Relaxed structures from a DFT study of Al on Hf's site near the interface of amorphous HfO2 on amorphous InGaZn4O7

They can include metastable forms and reference structures, such as a clean host or a free molecule. Learned potentials proposed many of the starting structures, and made any amorphous part.

A periodic cell (AlGa11Hf39In11O157Zn44, charge +1), relaxed in r2SCAN:
263
Lattice="11 0 0 0 11 0 0 0 26.5684" pbc="T T T"
O 4.38 8.623 0.134
O 10.944 7.123 0.524
O 2.949 6.485 0.659
O 9.723 9.502 0.836
In 1.477 2.496 0.856
O 6.769 8.978 0.908
Zn 7.344 7.117 1.106
Zn 0.178 10.774 1.051
O 6.181 5.554 1.311
Zn 5.895 1.802 1.434
O 1.288 4.466 1.482
Zn 2.871 8.37 1.468
O 1.864 9.958 1.535
O 5.163 10.987 1.517
In 7.995 10.517 1.565
O 10.866 1.563 2.024
Zn 4.426 6.008 1.969
Zn 3.33 0.057 2.183
Zn 10.17 7.922 2.167
O 7.805 1.445 2.29
O 2.628 1.857 2.492
Zn 5.55 9.145 2.51
O 5.393 3.251 2.581
O 8.903 4.121 2.679
Zn 6.926 4.368 2.7
Ga 9.305 2.357 2.773
O 8.429 7.252 2.776
O 4.257 7.797 2.875
Zn 1.467 5.157 3.239
O 3.45 5.417 3.613
O 0.114 6.499 3.644
O 7.061 9.956 3.576
Zn 0.988 1.831 3.733
In 3.74 3.211 3.757
O 10.267 9.162 3.9
O 4.002 10.567 4.024
In 9.051 5.703 4.126
Zn 5.801 0.225 4.396
Zn 8.214 8.671 4.445
O 9.963 1.868 4.513
O 1.722 3.515 4.465
O 7.097 4.869 4.631
Ga 3.643 7.045 4.595
O 2.2 8.334 4.583
Zn 10.148 10.927 4.707
Ga 0.408 7.941 4.766
O 5.039 2.049 5.042
O 1.27 0.284 5.115
Ga 2.743 10.017 5.178
Zn 6.378 3.351 5.485
O 8.287 7.183 5.676
O 5.064 7.366 5.717
O 10.058 4.944 5.87
Zn 1.054 4.662 5.956
Zn 9.568 3.053 6.11
Zn 6.539 6.127 6.109
O 8.912 10.385 6.103
O 2.381 6.065 6.297
O 6.02 10.836 6.398
O 0.093 7.917 6.575
Ga 1.177 1.328 6.675
O 7.777 2.405 6.748
Zn 5.384 8.97 6.747
Zn 4.677 1.297 6.78
Ga 7.707 0.488 6.94
O 5.359 4.478 6.895
O 3.317 9.472 6.885
O 0.451 2.972 6.972
In 9.481 6.541 7.338
O 2.857 1.11 7.414
Zn 10.206 9.551 7.358
Zn 3.716 5.269 7.495
Zn 2.007 7.63 7.549
O 0.099 0.286 7.755
O 7.638 5.497 7.982
In 6.592 3.62 8.43
O 6.367 8.31 8.351
O 5.234 1.991 8.532
Ga 2.689 10.428 8.464
O 9.411 8.365 8.743
O 7.73 0.241 8.755
Zn 0.645 3.837 8.781
O 10.66 5.507 8.775
O 1.488 9.052 8.836
O 2.612 4.118 8.906
O 3.51 6.856 8.869
Zn 3.322 2.333 9.242
Zn 4.652 8.315 9.437
Ga 0.263 0.892 9.499
Zn 5.803 0.487 9.58
In 6.756 6.41 9.627
O 4.239 10.219 9.576
O 2.073 0.724 9.845
In 7.722 9.299 9.8
O 10.783 2.559 9.985
O 5.362 4.851 10.057
In 10.946 8.889 10.275
O 7.379 3.072 10.426
O 10.12 10.825 10.416
Zn 8.3 1.322 10.452
In 3.302 5.457 10.469
Ga 10.302 5.853 10.522
O 8.439 6.055 10.919
O 6.071 7.955 10.86
O 4.02 2.108 11.096
O 0.56 7.08 11.062
O 6.934 10.946 11.101
Zn 5.568 3.305 11.38
O 8.941 8.787 11.51
In 3.388 10.971 11.498
Zn 8.44 4.194 11.659
O 10.436 4.511 11.802
O 1.623 9.783 11.909
Zn 10.818 2.585 11.979
O 2.299 4.537 12.119
O 3.712 6.861 12.107
Zn 2.063 7.919 12.136
Zn 9.359 10.554 12.244
O 9.1 1.544 12.332
Zn 2.696 2.595 12.549
Ga 5.176 7.924 12.55
Zn 8.296 7.306 12.572
O 4.72 9.713 12.569
Zn 6.362 10.773 12.943
Zn 0.636 5.344 13.145
O 5.169 3.976 13.196
O 0.968 1.839 13.375
O 3.718 0.922 13.463
O 6.515 6.99 13.455
Zn 1.026 10.862 13.527
O 8.219 4.043 13.595
Zn 3.517 5.062 13.62
O 6.532 1.583 13.802
O 1.373 7.124 13.77
Ga 8.277 2.208 13.904
O 9.554 6.579 13.917
O 10.214 9.95 13.879
Zn 6.517 5.034 14.027
Zn 10.704 8.082 14.29
O 7.158 9.543 14.252
O 2.944 3.197 14.499
Zn 4.047 10.283 14.601
Hf 4.794 2.252 14.703
O 0.076 4.157 14.714
O 4.472 8.274 14.732
O 2.066 9.839 14.874
Al 1.299 2.878 15.105
O 9.288 1.419 15.224
Hf 9.359 5.117 15.333
Hf 2.591 7.708 15.348
Hf 8.697 10.306 15.339
O 3.149 5.803 15.403
Hf 6.514 7.806 15.535
O 7.314 5.862 15.636
O 4.717 0.692 16.036
O 1.085 1.187 16.111
O 5.14 3.781 16.051
O 0.634 7.996 16.146
O 8.439 8.333 16.129
O 8.198 3.678 16.229
O 7.457 0.433 16.498
O 10.212 10 16.603
O 1.754 3.538 16.783
Hf 1.216 10.087 16.761
O 5.365 6.574 16.986
O 5.86 9.1 17.002
Hf 3.397 4.697 17.103
O 9.818 6.008 17.093
O 2.88 8.793 17.131
Hf 8.654 1.978 17.257
O 1.9 0.99 17.371
Hf 6.619 4.72 17.375
Hf 10.055 7.989 17.468
Hf 5.801 0.077 17.648
O 10.189 3.572 18.1
Hf 4.458 7.938 18.167
O 10.195 1.056 18.271
O 2.963 6.28 18.307
Hf 0.808 2.513 18.419
O 7.251 2.943 18.38
O 4.883 4.312 18.498
O 0.392 9.393 18.599
O 7.678 5.901 18.739
O 7.542 0.427 18.929
O 8.763 8.715 18.907
O 4.694 9.897 18.954
O 5.031 1.512 19.162
O 2.297 3.839 19.204
Hf 9.535 5.191 19.222
O 0.216 6.852 19.274
Hf 9.355 10.657 19.563
O 5.607 7.456 19.814
Hf 4.178 3.277 20.078
Hf 1.814 5.712 20.083
Hf 7.638 7.732 20.282
O 0.655 2.035 20.42
Hf 7.22 2.061 20.354
O 8.641 3.715 20.434
Hf 1.076 8.834 20.374
O 2.354 10.435 20.408
Hf 4.353 0.009 20.546
O 2.719 7.62 20.614
O 10.958 4.699 20.716
O 9.003 1.188 20.828
O 8.961 6.458 20.95
O 10.864 10.39 21.025
O 5.872 3.458 21.109
O 3.346 1.707 21.192
O 3.549 5.047 21.173
O 8.33 9.565 21.248
O 6.173 0.535 21.379
Hf 10.068 2.796 21.537
Hf 4.676 7.405 21.663
Hf 1.582 0.775 21.81
O 4.665 9.483 21.884
O 10.942 8.03 22.03
O 6.684 8.037 22.143
O 1.379 5.974 22.301
Hf 10.186 5.942 22.505
O 5.745 5.919 22.615
O 7.787 2.537 22.656
Hf 6.55 10.084 22.723
Hf 9.85 9.88 22.81
O 10.844 1.213 22.897
O 1.709 3.286 22.929
O 1.691 9.755 22.909
Hf 6.525 4.098 22.986
Hf 2.932 4.718 23.132
O 10.28 3.978 23.187
O 3.546 7.264 23.343
Hf 1.525 7.754 23.43
O 8.255 5.507 23.451
O 8.265 10.9 23.544
O 4.601 3.522 23.632
O 8.828 8.276 23.746
O 2.354 1.033 23.759
Hf 7.086 7.108 24.086
O 5.71 0.611 24.199
O 10.943 6.749 24.44
Hf 0.531 2.493 24.482
O 6.029 8.911 24.496
Hf 7.742 1.525 24.645
O 10.807 9.666 24.659
Hf 4.056 1.914 24.849
Zn 9.127 4.156 24.899
O 2.44 5.68 24.867
O 7.178 3.593 24.975
Hf 1.848 10.462 24.954
O 9.541 2.102 25.074
O 5.585 6.127 25.238
O 2.159 8.447 25.242
Hf 3.89 7.17 25.471
O 2.381 2.922 25.588
Hf 9.847 8.12 25.624
O 3.652 0.045 25.747
O 10.967 4.125 25.724
O 8.178 7.043 25.893
O 0.813 0.874 26.032
Hf 5.542 10.193 26.071
O 7.274 0.392 26.295
Zn 5.906 4.416 26.271
O 5.111 2.611 26.372
Hf 1.09 5.634 26.425

A periodic cell (AlGa11Hf39In11O157Zn44, charge -1), relaxed in r2SCAN:
263
Lattice="11 0 0 0 11 0 0 0 26.5684" pbc="T T T"
O 4.388 8.619 0.142
O 10.961 7.108 0.553
O 2.952 6.482 0.662
In 1.46 2.51 0.832
O 6.775 8.956 0.907
O 9.717 9.48 0.889
Zn 0.15 10.776 1.038
Zn 7.342 7.092 1.104
O 6.174 5.532 1.321
Zn 5.902 1.784 1.418
O 1.298 4.473 1.461
Zn 2.857 8.36 1.451
O 1.856 9.954 1.482
O 5.169 10.969 1.518
In 7.989 10.496 1.586
O 10.848 1.566 2.021
Zn 4.421 6 1.964
Zn 3.323 0.052 2.136
Zn 10.154 7.907 2.177
O 7.79 1.425 2.319
O 2.617 1.848 2.465
Zn 5.538 9.125 2.488
O 5.39 3.223 2.582
O 8.888 4.106 2.689
Zn 6.913 4.349 2.705
Ga 9.29 2.342 2.782
O 8.415 7.234 2.783
O 4.243 7.786 2.874
Zn 1.462 5.156 3.214
O 3.445 5.404 3.609
O 0.102 6.478 3.649
O 7.04 9.935 3.576
Zn 0.979 1.818 3.706
In 3.727 3.194 3.739
O 10.252 9.147 3.911
O 3.975 10.564 3.994
In 9.026 5.697 4.13
Zn 5.775 0.213 4.373
O 1.707 3.508 4.433
O 9.948 1.85 4.518
Zn 8.203 8.685 4.48
O 7.072 4.859 4.634
Ga 3.625 7.032 4.592
O 2.183 8.324 4.561
Zn 10.136 10.912 4.726
Ga 0.395 7.925 4.763
O 5.021 2.035 5.03
O 1.253 0.267 5.071
Ga 2.729 10.008 5.154
Zn 6.36 3.333 5.482
O 8.258 7.174 5.677
O 5.041 7.351 5.72
Zn 1.03 4.668 5.918
O 10.029 4.934 5.865
Zn 9.548 3.039 6.11
Zn 6.513 6.113 6.116
O 8.872 10.341 6.089
O 2.362 6.066 6.277
O 5.995 10.814 6.371
Ga 1.165 1.322 6.627
O 0.072 7.893 6.564
O 7.754 2.386 6.727
Zn 4.674 1.281 6.772
Zn 5.348 8.955 6.762
Ga 7.678 0.466 6.925
O 0.454 2.973 6.909
O 5.315 4.459 6.88
O 3.291 9.454 6.862
O 2.843 1.092 7.345
In 9.444 6.543 7.34
Zn 10.206 9.532 7.367
Zn 3.687 5.276 7.489
Zn 1.986 7.638 7.542
O 0.039 0.301 7.671
O 7.583 5.506 7.969
In 6.538 3.628 8.435
O 6.326 8.318 8.364
Ga 2.662 10.433 8.437
O 5.204 1.978 8.524
O 7.678 0.243 8.736
Zn 0.601 3.824 8.717
O 10.618 5.488 8.741
O 9.386 8.352 8.732
O 1.414 9.084 8.772
O 2.566 4.12 8.886
O 3.483 6.884 8.865
Zn 3.294 2.337 9.226
Ga 0.198 0.889 9.429
Zn 4.629 8.35 9.497
Zn 5.732 0.497 9.649
In 6.723 6.427 9.631
O 4.173 10.24 9.576
O 2.013 0.755 9.75
O 10.576 2.549 9.781
In 7.712 9.314 9.795
O 5.321 4.861 10.023
In 10.946 8.891 10.305
O 10.066 10.812 10.345
Zn 8.277 1.362 10.372
O 7.329 3.1 10.414
In 3.269 5.467 10.448
Ga 10.287 5.831 10.495
O 8.428 6.055 10.893
O 6.074 7.969 10.884
O 0.577 7.036 10.979
O 4.001 2.116 11.071
O 6.942 10.962 11.102
Zn 5.529 3.325 11.39
In 3.208 0.053 11.529
O 8.935 8.787 11.493
Zn 8.41 4.21 11.657
Zn 10.788 2.55 11.777
O 10.431 4.479 11.772
O 1.573 9.686 11.83
O 2.274 4.594 12.109
O 3.753 6.849 12.09
Zn 2.098 7.87 12.057
Zn 9.304 10.598 12.192
O 9.057 1.592 12.255
O 1.133 1.477 12.547
Zn 2.649 2.67 12.544
Zn 8.256 7.314 12.548
O 4.657 9.765 12.458
Ga 5.146 7.992 12.598
Zn 6.273 10.816 12.931
Zn 0.613 5.365 13.142
O 5.106 4.028 13.178
O 3.777 0.952 13.483
O 6.495 7.02 13.477
Zn 0.969 10.83 13.517
O 8.175 4.094 13.582
Zn 3.492 5.175 13.592
O 1.376 7.188 13.696
O 6.481 1.641 13.757
Ga 8.225 2.253 13.816
O 10.179 9.962 13.803
O 9.56 6.598 13.852
Zn 6.469 5.039 14.101
Zn 10.701 8.116 14.24
O 7.137 9.608 14.257
O 2.829 3.188 14.496
Hf 4.755 2.303 14.689
O 4.474 8.395 14.686
Zn 4.044 10.369 14.658
O 0.12 4.237 14.782
O 2.029 10.046 14.982
O 9.219 1.428 15.101
O 3.155 5.96 15.347
Hf 2.507 7.883 15.348
Hf 8.729 10.33 15.331
Hf 9.39 5.24 15.364
Al 1.339 3.099 15.46
Hf 6.532 7.862 15.529
O 7.343 5.917 15.668
O 5.227 3.911 15.946
O 0.598 7.815 16.05
O 4.787 0.802 16.075
O 8.478 8.368 16.109
O 0.813 1.576 16.202
O 8.301 3.749 16.2
O 10.325 10.034 16.506
O 7.613 0.412 16.635
Hf 1.278 10.591 16.932
O 2.003 3.74 16.98
O 5.311 6.594 16.958
O 5.887 9.138 16.994
Hf 8.89 2.045 17.139
Hf 3.603 4.959 17.067
O 2.873 8.854 17.134
O 9.824 6.05 17.159
Hf 6.711 4.651 17.374
Hf 10.163 8.078 17.422
Hf 5.881 0.12 17.689
O 10.271 3.529 18.095
Hf 4.463 8.023 18.15
O 2.127 0.771 18.264
O 10.199 0.98 18.315
O 7.333 2.785 18.258
Hf 1.013 2.401 18.418
O 3.055 6.338 18.427
O 4.957 4.266 18.475
O 0.418 9.426 18.566
O 7.679 5.803 18.739
O 8.814 8.663 18.92
O 4.71 9.937 18.946
O 7.443 0.22 19.098
O 5.132 1.534 19.233
Hf 9.578 5.139 19.19
O 0.321 6.878 19.323
O 2.289 3.8 19.443
Hf 9.337 10.624 19.583
O 5.628 7.476 19.806
Hf 4.197 3.255 20.075
Hf 1.836 5.685 20.159
Hf 7.203 1.992 20.302
Hf 7.665 7.716 20.285
Hf 1.058 8.785 20.347
O 8.639 3.65 20.369
O 0.608 2.006 20.476
O 2.398 10.313 20.603
Hf 4.354 10.988 20.571
O 10.923 4.716 20.755
O 2.69 7.6 20.767
O 8.97 1.138 20.852
O 8.961 6.415 20.942
O 10.86 10.333 21.033
O 5.909 3.427 21.114
O 3.355 1.686 21.194
O 3.651 5.099 21.222
O 8.341 9.513 21.3
O 6.151 0.539 21.463
Hf 10.024 2.754 21.537
Hf 4.697 7.329 21.653
Hf 1.572 0.763 21.796
O 4.719 9.431 21.87
O 10.958 7.961 22.042
O 6.708 7.97 22.157
O 1.411 5.897 22.339
Hf 10.204 5.907 22.487
O 7.866 2.524 22.689
O 5.78 5.874 22.674
Hf 6.591 10.029 22.705
O 10.841 1.166 22.927
O 1.765 3.243 22.933
Hf 9.913 9.847 22.855
Hf 6.557 4.046 22.981
O 1.543 9.732 23.013
Hf 2.986 4.67 23.149
O 10.322 3.933 23.198
O 3.609 7.279 23.376
Hf 1.582 7.709 23.404
O 8.296 5.469 23.46
O 4.642 3.464 23.634
O 8.294 10.858 23.564
O 2.359 0.982 23.773
O 8.87 8.223 23.764
Hf 7.111 7.066 24.091
O 5.73 0.581 24.245
Hf 0.548 2.473 24.461
O 0.005 6.732 24.473
O 6.07 8.881 24.509
Hf 7.776 1.488 24.647
Hf 4.058 1.866 24.847
O 10.741 9.707 24.783
Zn 9.145 4.123 24.895
O 2.501 5.651 24.872
O 7.187 3.559 24.99
Hf 1.82 10.428 24.994
O 9.558 2.086 25.108
O 2.153 8.408 25.247
O 5.609 6.114 25.275
Hf 3.92 7.162 25.476
O 2.397 2.905 25.571
Hf 9.866 8.085 25.638
O 10.993 4.107 25.732
O 3.656 0.013 25.759
O 8.196 7.002 25.913
O 0.818 0.884 26.056
Hf 5.562 10.181 26.057
O 7.289 0.383 26.323
Zn 5.905 4.386 26.267
O 5.092 2.594 26.382
Hf 1.104 5.643 26.389

A periodic cell (AlGa11Hf39In11O157Zn44, charge +1), relaxed in r2SCAN:
263
Lattice="11 0 0 0 11 0 0 0 26.5684" pbc="T T T"
O 4.391 8.59 0.091
O 10.94 7.113 0.538
O 2.948 6.451 0.615
In 1.505 2.497 0.843
O 6.763 8.969 0.906
O 9.714 9.498 0.855
Zn 0.165 10.78 1.043
Zn 7.335 7.109 1.112
O 6.165 5.551 1.316
Zn 5.878 1.79 1.444
Zn 2.862 8.362 1.403
O 1.28 4.465 1.458
O 1.859 9.955 1.491
O 5.156 10.969 1.523
In 7.981 10.516 1.566
O 10.869 1.571 2.009
Zn 4.404 6.004 1.956
Zn 3.318 0.04 2.185
Zn 10.165 7.922 2.179
O 7.8 1.445 2.283
O 2.624 1.85 2.491
Zn 5.541 9.14 2.507
O 5.383 3.24 2.596
O 8.891 4.122 2.673
Zn 6.915 4.36 2.701
Ga 9.302 2.358 2.759
O 8.418 7.25 2.779
O 4.227 7.804 2.842
Zn 1.447 5.155 3.221
O 3.431 5.425 3.606
O 7.043 9.956 3.579
Zn 0.976 1.829 3.732
O 0.104 6.504 3.651
In 3.725 3.213 3.765
O 10.254 9.164 3.912
O 3.974 10.569 4.037
In 9.038 5.7 4.124
Zn 5.776 0.219 4.405
Zn 8.201 8.674 4.445
O 9.953 1.871 4.505
O 1.704 3.522 4.455
O 7.083 4.865 4.63
Ga 3.627 7.064 4.569
O 2.186 8.344 4.591
Zn 10.128 10.931 4.718
Ga 0.396 7.944 4.779
O 1.249 0.289 5.135
O 5.013 2.051 5.058
Ga 2.723 10.023 5.203
Zn 6.359 3.349 5.487
O 8.271 7.188 5.676
O 5.048 7.376 5.693
O 10.038 4.943 5.865
Zn 1.034 4.666 5.955
Zn 9.549 3.051 6.108
Zn 6.52 6.13 6.096
O 8.899 10.394 6.118
O 2.344 6.072 6.313
O 5.996 10.832 6.401
O 0.076 7.939 6.588
Ga 1.153 1.329 6.697
Zn 4.658 1.292 6.796
O 7.757 2.4 6.751
Zn 5.351 8.966 6.752
O 5.344 4.49 6.898
O 3.287 9.474 6.913
Ga 7.68 0.48 6.957
O 0.434 2.979 6.977
In 9.469 6.556 7.329
O 2.835 1.111 7.431
Zn 10.186 9.566 7.388
Zn 3.691 5.275 7.48
Zn 1.974 7.642 7.583
O 0.072 0.302 7.793
O 7.636 5.495 7.967
In 6.583 3.619 8.425
O 6.341 8.318 8.351
O 5.216 1.996 8.544
Ga 2.665 10.447 8.498
O 10.7 5.559 8.736
O 7.693 0.231 8.77
Zn 0.631 3.856 8.786
O 9.403 8.405 8.786
O 2.605 4.128 8.912
O 3.514 6.879 8.861
O 1.458 9.08 8.881
Zn 3.315 2.345 9.252
Ga 0.239 0.939 9.526
Zn 4.634 8.35 9.462
Zn 5.799 0.516 9.63
In 6.728 6.452 9.576
O 4.218 10.248 9.612
In 7.705 9.318 9.838
O 2.046 0.763 9.872
O 10.692 2.598 9.965
O 5.387 4.86 10.069
In 10.919 8.978 10.347
O 7.377 3.035 10.403
Zn 8.336 1.31 10.495
In 3.326 5.484 10.457
Ga 10.312 5.93 10.469
O 10.072 10.946 10.514
O 8.446 6.149 10.833
O 6.09 7.994 10.865
O 4.019 2.117 11.116
O 0.539 7.141 11.08
O 6.95 10.985 11.148
Zn 5.571 3.31 11.401
Zn 8.425 4.269 11.495
In 3.369 10.998 11.543
O 8.953 8.855 11.55
O 10.416 4.561 11.725
O 1.61 9.814 11.948
Zn 10.712 2.626 11.974
O 2.28 4.602 12.075
O 3.738 6.919 12.058
Zn 2.087 7.955 12.11
Zn 9.319 10.598 12.368
Zn 2.638 2.647 12.47
Zn 8.32 7.322 12.539
O 9.051 1.573 12.589
Ga 5.182 7.976 12.558
O 4.752 9.766 12.596
Zn 6.406 10.8 13.014
Zn 0.612 5.408 13.069
O 0.953 1.843 13.229
O 5.076 4.001 13.2
O 8.083 4.218 13.377
O 3.632 0.905 13.518
O 6.536 7.041 13.457
Zn 3.417 5.081 13.642
Zn 1.047 10.885 13.626
O 1.435 7.148 13.744
O 6.438 1.655 13.78
Zn 6.416 5.109 13.942
O 9.58 6.573 13.861
O 10.255 9.897 13.935
Ga 8.096 2.435 13.96
Zn 10.757 8.03 14.335
O 7.234 9.551 14.286
O 2.842 3.203 14.424
O 0.052 4.169 14.59
Zn 4.024 10.278 14.631
Hf 4.693 2.295 14.687
O 4.479 8.285 14.742
Al 1.164 2.82 14.988
O 2.042 9.894 15.023
Hf 9.309 5.064 15.2
O 3.116 5.801 15.439
Hf 2.569 7.724 15.392
Hf 8.843 10.158 15.439
Hf 6.557 7.812 15.513
O 9.957 1.162 15.588
O 7.262 5.707 15.633
O 8.439 3.198 15.662
O 0.415 1.232 15.838
O 4.761 0.732 16.029
O 5.027 3.781 16.099
O 8.483 8.222 16.122
O 0.645 7.765 16.161
O 7.623 0.536 16.313
O 1.756 3.323 16.691
O 10.287 9.807 16.765
O 9.667 5.827 17.009
O 5.417 6.691 16.979
O 5.947 9.177 16.956
Hf 1.295 10.189 16.992
Hf 3.292 4.621 17.09
O 2.908 8.799 17.168
Hf 8.809 1.962 17.337
Hf 6.505 4.863 17.441
Hf 5.915 0.14 17.549
Hf 10.165 7.804 17.526
O 2.068 0.705 17.931
O 10.214 3.413 18.063
Hf 4.505 8.033 18.148
O 7.416 3.186 18.207
O 10.301 0.899 18.338
O 2.924 6.265 18.277
Hf 0.95 2.287 18.355
O 4.85 4.432 18.508
O 0.561 9.137 18.705
O 7.662 0.59 18.787
O 7.66 5.975 18.771
O 8.804 8.684 18.909
O 4.792 9.997 18.892
O 2.324 3.813 19.085
Hf 9.509 5.045 19.142
O 0.089 6.539 19.059
O 5.218 1.602 19.169
Hf 9.366 10.603 19.608
O 5.592 7.488 19.803
Hf 1.791 5.676 19.984
Hf 4.202 3.307 20.059
Hf 7.664 7.669 20.243
O 0.712 2.028 20.428
Hf 7.227 2.094 20.36
Hf 4.444 0.067 20.512
O 8.644 3.665 20.456
Hf 1.21 8.941 20.541
O 2.715 7.555 20.616
O 2.466 10.468 20.558
O 10.941 4.645 20.705
O 8.996 1.178 20.838
O 8.976 6.402 20.928
O 10.878 10.426 21.034
O 5.899 3.529 21.073
O 3.428 1.755 21.168
O 3.463 4.945 21.169
O 8.346 9.558 21.257
O 6.254 0.527 21.355
Hf 10.127 2.76 21.51
Hf 4.682 7.428 21.665
Hf 1.648 0.867 21.847
O 4.735 9.505 21.83
O 10.953 7.991 22.03
O 6.717 7.999 22.125
O 1.353 5.914 22.304
Hf 10.18 5.89 22.457
O 5.701 5.92 22.591
O 7.681 2.51 22.664
Hf 6.625 10.036 22.684
Hf 9.906 9.896 22.844
O 10.855 1.161 22.93
O 1.642 3.131 22.857
O 1.623 9.694 22.922
Hf 6.485 4.109 23
Hf 2.839 4.602 23.099
O 10.248 3.933 23.179
O 3.551 7.345 23.343
O 8.235 5.496 23.437
Hf 1.507 7.674 23.466
O 8.291 10.908 23.54
O 4.561 3.499 23.615
O 2.454 0.953 23.754
O 8.827 8.299 23.767
Hf 7.103 7.107 24.085
O 5.7 0.615 24.207
Hf 0.458 2.464 24.516
O 10.913 6.721 24.464
O 6.058 8.917 24.468
Hf 7.704 1.517 24.627
O 10.795 9.68 24.713
O 2.404 5.69 24.792
Hf 4.068 1.882 24.857
Zn 9.093 4.167 24.893
O 7.158 3.591 24.984
Hf 1.854 10.426 24.96
O 9.504 2.094 25.097
O 5.595 6.104 25.214
O 2.13 8.415 25.271
Hf 3.896 7.138 25.435
O 2.349 2.934 25.529
Hf 9.837 8.115 25.64
O 10.933 4.128 25.713
O 3.65 0.032 25.787
O 8.171 7.028 25.899
O 0.818 0.874 26.017
Hf 5.544 10.177 26.059
O 7.259 0.382 26.293
Zn 5.9 4.408 26.286
O 5.081 2.616 26.395
Hf 1.073 5.636 26.396
